compound; space group; system; method; remark; defect formation energy [eV]
KHg2; Imma; neutral interstitial Hg (Hg_i), in the potassium-rich limit, using a cell of 24 atoms; DFT-r2SCAN; -; 0.92
GaAlP2; R3m; neutral P vacancy defect (Vac_P) (next to 3 Ga and 1 P), vs. pure elements, 28 atoms/cell; DFT (LDA); doubtful: it includes the strain energy of another functional's geometry; 2.56
TaWS4; P-6m2; neutral W antisite on the Ta site (W_Ta), vs. pure elements, 24 atoms/cell; SevenNet-0 (machine-learned potential); doubtful: it includes the strain energy of another functional's geometry; 0.37
In3Ga2P4As; Cm; neutral Ga vacancy defect (Vac_Ga) (next to 4 P), vs. pure elements, 30 atoms/cell; DFT-PBEsol; doubtful; 4.07
alpha-anhydrous beryllium sulfate; -; neutral Be vacancy defect (Vac_Be), vs. pure elements, 30 atoms/cell; AM05; doubtful: it includes the strain energy of another functional's geometry; 9.27
α-strontium disilicide; -; neutral B at an interstitial site (B_i), in the strontium-rich limit, using a cell of 24 atoms; DFT (LDA); doubtful: it includes the strain energy of another functional's geometry; 1.87
tetragonal diiron arsenide; P4/nmm; neutral As vacancy defect (Vac_As), in the arsenic-rich limit, using a cell of 24 atoms; MACE-MPA-0 (machine-learned potential); -; 1.74
SnGe2Sb2Te6; Cm; neutral interstitial Sb (Sb_i), vs. pure elements, 33 atoms/cell; DFT (LDA); doubtful: it includes the strain energy of another functional's geometry; 0.82